[DFT-r2SCAN] Y4Ge3Si in Pmm2: reflectance dip wavelength = 630 nm, reflectance at the dip = 40 %
[DFT-r2SCAN] VZn6 in Fm-3m: reflectance dip wavelength = 530 nm, reflectance at the dip = 41 %